Calculated properties

TiWCo5CuAl4 (Pmmm) was studied in MACE-MPA-0 (machine-learned potential), where its lowest ω_opt(Γ) (< 0 if imaginary) equals -33.95 cm⁻¹.
ordered Hg0.2Mg0.8Te (R3m) was studied in PET-MAD-S 1.6 (machine-learned potential), where its lowest ω_opt(Γ) (< 0 if imaginary) equals 18.17 cm⁻¹.
RbK3I4 (Cmmm) was studied in PBEsol, where its lowest ω_opt(Γ) (< 0 if imaginary) equals 26.37 cm⁻¹.
Within PBEsol, Ca2LaPt2PdGa3 (Amm2) is found to have a lowest ω_opt(Γ) (< 0 if imaginary) of 56.44 cm⁻¹.
Within MACE-MPA-0 (machine-learned potential), Pt2Cu7 (Immm) is found to have a lowest ω_opt(Γ) (< 0 if imaginary) of 43.74 cm⁻¹.
Within SevenNet-l3i5 (machine-learned potential), CeAu6Si2 (P4/mmm) is found to have a lowest ω_opt(Γ) (< 0 if imaginary) of 34.66 cm⁻¹.
Pt2CuAl4 (R-3m) was studied in SevenNet-0 (machine-learned potential), where its lowest ω_opt(Γ) (< 0 if imaginary) equals 51.00 cm⁻¹.
Within r2SCAN+D3(BJ), carbon diselenide (CSe2) (Pnma) is found to have a lowest ω_opt(Γ) (< 0 if imaginary) of 14.58 cm⁻¹.
Within r2SCAN, hcp cadmium metal (P6_3/mmc) (P = 1.5 GPa) is found to have a lowest ω_opt(Γ) (< 0 if imaginary) of 43.32 cm⁻¹.
Ca4Mn4P4CN3 (I4mm) was studied in SevenNet-l3i5 (machine-learned potential), where its lowest ω_opt(Γ) (< 0 if imaginary) equals 71.25 cm⁻¹.
Within MEAM (force field), hcp palladium is found to have a lowest ω_opt(Γ) (< 0 if imaginary) of 86.22 cm⁻¹.
BaInAlO4 (I4mm) was studied in vdW-DF-cx, where its lowest ω_opt(Γ) (< 0 if imaginary) equals -94.73 cm⁻¹.